Computed values

Compound; System; Method; Remark; Transition level above valence band (+1/0) [eV]; Transition level below conduction band (+1/0) [eV]
β-RbSmMo2O8; Zr atom occupying a Sm lattice site (ZrSm); r²SCAN with HSE06 band edges; "further charges may be stable; 4f levels left out"; 4.27; 0.84